bare Mo(110) vs. methylated amorphous SiO<sub>2</sub> standing in for SiOCH, σ(Si-CH<sub>3</sub>) = 2.8 nm⁻², σ(OH) = 1.4 nm⁻², initial uptake of MoCl5 after the inhibitor pyridine (100 Pa; a layer with a one-molecule gap in each cell wherever it stays), precursor at 10 Pa by transition-state theory on rev-vdW-DF2//r2SCAN+rVV10 (no better than guessing on published processes) (remark: this method missed its lab check on sticking probabilities; first steps on ideal surfaces, not a film's selectivity; one patch of a glass that a learned potential made; the limits are for a further step that takes 1 s or no time; the slab may have a lower form; this approach missed its lab check on selectivity; uptake on Mo(110) may be too high) => lower limit of log10 of the uptake rate on Mo(110) over that on SiOCH (550 °C) 1.4, upper limit of log10 of the uptake rate on Mo(110) over that on SiOCH (550 °C) 4.4